Simulation summary

r²SCAN+rVV10 predicts that tetrakis(ethylmethylamido)hafnium adsorbed on a full inhibitor layer of butylphosphonic acid (bound by BuPO3H2 → PC4H10O3* + ½ H2; 5.4 per nm²) on clean Cu(111) (cell footprint 1.48 nm²) has a minimum N(molecule)–H(inhibitor) distance of 2.63 angstrom, a precursor Hf height above the top non-hydrogen atom of the undisturbed layer of 4.4 angstrom and a net Bader charge of the adsorbed molecule of 0.01 e.